DFT results

We ran DFT-r2SCAN on Sr4AgGa3 (Pmm2) and found that its NN Ag–Ga separation is 2.62 Å, its dNN(Ga–Ga) is 2.64 Å, its NN Sr–Ga separation is 3.33 Å and its NN Sr–Ag separation is 3.36 Å.